DFT results

crystal & symmetry & method & computed band gap Eg [eV] \\
\hline
CoRuB & Fmmm & DFT-PBE & 0.00 \\